Calculated properties

| compound | system | method | remark | segregation energy from substitutional solution in the RuAl bulk (negative when the solute is bound) [eV] |
|---|---|---|---|---|
| S substituting for Ru at the Σ5 (310)[001] symmetric tilt grain boundary in RuAl with the CsCl structure | one Ru atom replaced by solute per 0.84 nm² of GB, 0.4 Å from the boundary plane | r2SCAN | not checked against measurements | -1.00 |